Calculated properties

| Formula | Space group | Theory | Nearest-neighbour Au–Au distance [Å] | Distance between the nearest gold and indium atoms [Å] | Distance between the nearest zirconium and gold atoms [Å] |
|---|---|---|---|---|---|
| Zr2Au6In | C2/m | r²SCAN | 2.86 | 2.89 | 2.90 |